{"formula": "manganese niobium arsenide MnNbAs₂", "sg": "P3̄m1, No. 164", "case": "ε_biax = -2% in the (0001) plane", "xc": "LDA", "net magnetic moment μ [μB/atom]": 0.47}
{"formula": "barium strontium chromium oxide BaSrCrO₃", "sg": "Imm2, No. 44", "case": "under 3 GPa", "xc": "PBEsol", "net magnetic moment μ [μB/atom]": 0.48}
{"formula": "Co3Pt2Cu3", "sg": "P4mm", "case": "-2% biaxial strain in the (001) plane", "xc": "LDA", "net magnetic moment μ [μB/atom]": 0.67}
{"formula": "intermetallic RuCo₂Cu", "sg": "Imm2, No. 44", "xc": "PBEsol", "net magnetic moment μ [μB/atom]": 0.75}